Calculated properties

[transition-state theory on PBE0-D3(BJ)] gas-phase reaction Hf(NEtMe)(OMe)3 → HfH(OMe)3 + MeN=CHMe (remark: not checked against measurements; the saddle lies below the separated products): common logarithm of the unimolecular rate coefficient in the high-pressure limit (s⁻¹), 300 °C = -2.9, common logarithm of the unimolecular rate coefficient in the high-pressure limit (s⁻¹), 400 °C = -0.5